With r2SCAN meta-GGA, we obtain for Re segregated at the Σ5 (310)[001] symmetric tilt grain boundary in fcc Cu (1 solute atom per 0.81 nm²) (remark: not checked against measurements) an energy change on moving the solute from a substitutional site in bulk Cu to the free-surface site where cleavage leaves it of 0.93 eV.